Formula & Symmetry & Case & Functional & Remark & Result \\
\hline
amorphous InZnO_x (In/Zn = 1/2) & - & In atom (with a share of the trapped electrons; neighbours O at 2.13, 2.25, 2.28 and 2.32 Å; nearest metal Zn at 2.62 Å; 4.24 Å from the defect) at interstitial H (charge -1; as a hydroxyl; nearest metals Zn at 2.5 Å, Zn at 2.5 Å, Zn at 2.6 Å, Zn at 2.6 Å and In at 2.7 Å) & DFT (r2SCAN) & not checked against measurements; a learned potential made the glass; it may ionize in a larger cell; metals trap two of the electrons, and in HSE06 such forms are almost never as stable as charge +1; without the cell's charged background, about 0.2 eV higher per unit of positive charge; with the core hole its sign may differ & initial-state In 1s core-level binding energy shift relative to the In average in the defect-free film 0.24 eV; initial-state contribution to the In 1s binding energy shift, referenced to the same atom with no defect present -0.01 eV \\
an isolated pair of neutral Ti and Rb atoms & - & lowest electronic state found, head-on collision, by centre-of-mass energy & scalar-relativistic MP2 & not checked against measurements & r$_{min}$ at 10 eV 1.675 Å; r$_{min}$ at 30 eV 1.377 Å; r$_{min}$ at 100 eV 1.067 Å; r$_{min}$ at 300 eV 0.812 Å; r$_{min}$ at 1000 eV 0.560 Å \\
NH$_2$/NH-terminated β-Si$_3$N$_4$(0001) (6.0 NH$_2$/nm², 6.0 NH/nm²) & - & etch step (*N)2(*NH)Si(SH) + HF(g) + H2O(g) → (*N)2(*NH)SiF + H2O(g) + H2S(g) (HF replacing SH, with H2O as the proton's relay), supercell cross-section 1.50 nm² & HSE06-D3(BJ)//r2SCAN+rVV10 & r2SCAN+rVV10 missed its lab check on barriers; a barrierless path may exist; a higher saddle may lie on the way & saddle-point energy relative to the separated-reactant asymptote 0.76 eV; reverse activation energy relative to the adsorbed products 2.13 eV \\
gas-phase reaction AuCl(PEt3) → AuCl + PEt3 & - & - & a collision-limit estimate on ωB97M-V//PBE0-D3(BJ) & not checked against measurements & upper limit of log10 k∞ (k∞ in s⁻¹) at 200 °C -13.8; upper limit of log10 k∞ (k∞ in s⁻¹) at 300 °C -8.1; upper limit of log10 k∞ (k∞ in s⁻¹) at 400 °C -4.2 \\
SiHI2 adsorbed on Si-terminated PtSi(011) (axes b < a < c) precovered with 3.8 CH2CHCH2 per nm² & - & cell cross-section 1.58 nm^2 & r2SCAN+rVV10//rev-vdW-DF2 & the same calculation in rev-vdW-DF2 missed its lab check on clean surfaces & formation energy relative to HI(g), SiH$_4$(g) and H$_2$(g) -2.29 eV; change in E$_{ads}$ with respect to the pristine surface (positive = less strongly bound) 0.57 eV \\
gas-phase reaction HF + Si(CH3)(OSiH3)3 → CH4 + SiF(OSiH3)3 & - & second reactant: a molecular model of a methyl; surface modeled: a low-k organosilicate & transition-state theory with Eckart tunneling on PW6B95-D3(BJ)//ωB97X-D3(BJ) & not checked against measurements & log10 of the high-pressure-limit rate constant (cm³ molecule⁻¹ s⁻¹) at 100 °C -33.4; log10 of the high-pressure-limit rate constant (cm³ molecule⁻¹ s⁻¹) at 200 °C -29.2; log10 of the high-pressure-limit rate constant (cm³ molecule⁻¹ s⁻¹) at 300 °C -26.4; log10 of the high-pressure-limit rate constant (cm³ molecule⁻¹ s⁻¹) at 400 °C -24.4 \\
0.50 ML O/W(110) in the (2×1) phase (3-fold hollow sites) & - & reaction BuSH → SBu* + H* (by S-H scission, on the surface's metal atoms; BuSH = butanethiol), surface cell area 1.13 nm², p = 10 Pa & transition-state theory on rev-vdW-DF2//r2SCAN+rVV10 & this method missed its lab check on sticking probabilities & log10(net TOF / s⁻¹) at 150 °C, without competing reactions 4.4; log10(net TOF / s⁻¹) at 250 °C, without competing reactions 4.4; log10(net TOF / s⁻¹) at 350 °C, without competing reactions 4.3; log10(net TOF / s⁻¹) at 450 °C, without competing reactions 4.3 \\
amorphous phase of InGaZnO$_4$ (3 K/ps quench) & - & Ga atom (bonded to 4 O; 3.48 Å from the defect) at interstitial H (charge +1; as a hydroxyl; nearest metals Zn at 2.3 Å, Ga at 2.4 Å, In at 2.5 Å, In at 2.8 Å and Zn at 3.0 Å) & LAK on r2SCAN geometries & such values missed their lab check; a learned potential made the glass; includes a lasting rearrangement of the glass & ⁷¹Ga quadrupolar coupling constant C_Q 6.9 MHz \\
non-crystalline HfO$_2$ carrying 6.7 OH per nm² of surface & - & surface O atom (bonded to 3 Hf, and to Cl of the adsorbate; 2.5 Å below the adsorbate-free surface's top heavy atom) beside intact adsorbed ClF3, surface concentration Γ = 0.84 nm⁻² & r2SCAN on r2SCAN+rVV10 geometries & one small patch, and a learned potential made the glass; at best metastable, as a reacted form is lower & Q$_{Bader}$ of O (ground state) -1.13 e; final-state Bader charge of O, including the core-hole charge -0.74 e \\
ZrN & Fm-3m & Ag migration by the interstitial mechanism & RPBE on r2SCAN geometries & not checked against measurements & 3D migration barrier 1.39 eV; formation energy of the highest transition state for Ag migration, referenced to bulk Ag 11.30 eV; E$_{int}$ − E$_{min}$, with E$_{int}$ for the true interstitial and E$_{min}$ for the lowest-energy form, on a host site 0.91 eV; interstitial migration energy E$_m$ along a path that never takes a substitutional site 0.48 eV \\
Ni at the Σ11 STGB (boundary plane (113), tilt axis [1-10]) in fcc Rh & - & replacing Rh, 8.35 solute atoms per nm² & PBEsol + Landauer transport & the same calculation in r2SCAN missed its lab check on pure metals' clean boundaries; what a magnetic solute adds depends strongly on the functional; the functionals differ on the solute's moment; may not be converged; its magnetic state is unsure & excess specific resistance relative to the clean boundary 0.078 fΩ m²; specific resistance (resistance × area) 0.280 fΩ m²; mean probability of electron backscattering at the interface 39.6 %; G/A (Landauer) 1.417 ×10¹⁵ S/m² \\
fragmentation of surface-bound SiFCH$_3$ into surface-bound CH$_3$ and SiF on the Si-terminated (021) plane of C49-type TiSi$_2$ (a shortest, b longest) & - & - & optB88-vdW//rev-vdW-DF2 & the same calculation in rev-vdW-DF2 missed its lab check & E$_a$ from the adsorbed reactant 1.23 eV \\
otherwise chlorine-terminated Si(001)-2×1 surface & - & reaction CH3* + H* → CH4(g) (recombinative desorption) at the two atoms of one dimer (Si-CH3 and Ge-H), slab area 2.36 nm² per cell & HSE06-D3(BJ)//r2SCAN+rVV10 & its k-points omit Γ, so the gap may be too wide; other bonds change too; the surface rearranged as it relaxed & calculated thin-slab E$_g$ at the TS including surface states 2.00 eV; calculated thin-slab band gap including surface states after the reaction and removal of any gaseous product 1.63 eV; vacuum-aligned highest occupied eigenvalue of the slab in the final state without any gas-phase product -6.46 eV; energy of the slab's lowest unoccupied state relative to the vacuum level after reaction and removal of any gas-phase product -4.83 eV \\
an isolated pair of neutral Ru and W atoms & - & lowest electronic state found, spin-unrestricted & scalar-relativistic r2SCAN & - & total spin squared ⟨S²⟩ at an interatomic distance of 0.35 Å 2.00; total spin squared ⟨S²⟩ at an interatomic distance of 0.4 Å 0.81; total spin squared ⟨S²⟩ at an interatomic distance of 0.45 Å 6.02; total spin squared ⟨S²⟩ at an interatomic distance of 0.5 Å 6.00; total spin squared ⟨S²⟩ at an interatomic distance of 0.6 Å 6.00; total spin squared ⟨S²⟩ at an interatomic distance of 0.7 Å 6.00 \\
gas-phase reaction Cu(hfac)(cod) → Cu(hfac) + cod & - & cod: 1,5-cyclooctadiene, hfac: hexafluoroacetylacetonate & PBE0-D3(BJ) & not checked against measurements & molar reaction enthalpy at 298 K 183.1 kJ/mol; reaction entropy ΔS at T = 298 K and p = 1 bar 185 J/(mol K) \\
gaseous BH2(NHtBu)⁺ & - & doublet, cation of: (tert-butylamino)borane & ωB97X-D3(BJ) & - & central atom–ligand distance d(B–H) 1.194 Å; d(B–N) 1.465 Å; angle H-B-H 125 °; smallest hydrogen–boron–nitrogen angle 117 °; largest H–B–N bond angle 118 ° \\
gas-phase reaction ZrF4(py) → ZrF4 + pyridine & - & py: pyridine & ωB97M-V//PBE0-D3(BJ) & not checked against measurements & BDE_298 102.0 kJ/mol; Δ$_r$G (298 K, 1 bar) 59 kJ/mol; Δ$_r$G (500 K, 1 bar) 27 kJ/mol; Δ$_r$G (700 K, 1 bar) -4 kJ/mol \\
Nb & Im-3m & dissolved Al & RPBE on r2SCAN geometries & the same calculation in r2SCAN missed its lab check on differences between solutes & equilibrium activation energy for diffusion by the vacancy mechanism, relative to its most stable site 3.09 eV \\
(001)-oriented o-HfO$_2$ (Pca2_1) between two shorted LaNiO$_3$(001) electrodes terminated by LaO planes & - & 8 cation planes thick, cubic perovskite LaNiO3 strained to fit the film, abrupt single-domain model, polarization counted from cubic fluorite & HSE06 band edges on the r2SCAN+rVV10 line-up & this method missed its lab check; the electrode is strained by up to 6.6%; an electrode reconstructed & electron injection barrier at the electrode from which the polarization points away 3.70 eV; φ$_{Bn}$ at the interface where P points from the film into the electrode 3.40 eV; hole Schottky barrier height with polarization pointing away from the interface 2.39 eV; hole Schottky barrier height with polarization pointing toward the interface 2.70 eV \\
SiHF adsorbed on Si-terminated hexagonal MoSi2(10-11) & - & - & r2SCAN+rVV10//rev-vdW-DF2 & the same calculation in rev-vdW-DF2 missed its lab check & formation energy relative to HF(g), SiH$_4$(g) and H$_2$(g) -2.04 eV \\
the aqueous conversion of [Ga(CH3N5)2(OH)2(H2O)2]⁺ (octahedral, singlet, ligand bound by 2 ring N, protonated at ring N ×2) to [Ga(CH3N5)2(OH)2(H2O)]⁺ (trigonal bipyramidal, singlet, ligand bound by 2 ring N, protonated at ring N ×2) & - & balanced by liquid water; ligand, in any protonation state: 5-aminotetrazolate & ωB97M-V/SMD//B3LYP-D4 with 12 explicit outer waters and a learned potential's vibrations & not checked against measurements; unsure by about 10 kJ/mol; a structure keeps a stray imaginary mode & ΔG° at 25 °C 5.0 kJ/mol \\
AlB2-type tantalum diboride & - & - & DFT (r2SCAN) & not checked against measurements & λ$_e$-ph 1.10; a-axis transport EPC constant 1.03; c-axis transport electron–phonon coupling constant 1.10; ω$_{ln}$ (log-averaged phonon frequency) 19.7 meV \\
gas-phase dissociation SiH2(SMe)⁺ → SiH(SMe) + H⁺ & - & - & ωB97M-V//ωB97X-D3(BJ) & not checked against measurements & E$_{diss}$ at 0 K 8.71 eV \\
gaseous CH2=C=O & - & name: ketene & r2SCAN-D4//ωB97X-D3(BJ) & this method's mean absolute error is over its lab check's limit & vertical ionization energy 9.61 eV \\